{"compound": "amorphous InGaZnO4 generated with a cooling rate of 270 K/ps", "system": "Zn atom (bonded to 4 O; 2.38 Å from the defect) at interstitial H (charge -1; as a hydroxyl; nearest metals Zn at 2.4 Å, Zn at 2.5 Å, Ga at 2.5 Å, Zn at 2.9 Å and Zn at 3.1 Å)", "method": "LAK on r2SCAN geometries", "remark": "such values missed their lab check; a learned potential made the glass; metals trap two of the electrons, and in HSE06 such forms are almost never as stable as charge +1", "quadrupole coupling C_Q of ⁶⁷Zn [MHz]": -19.7}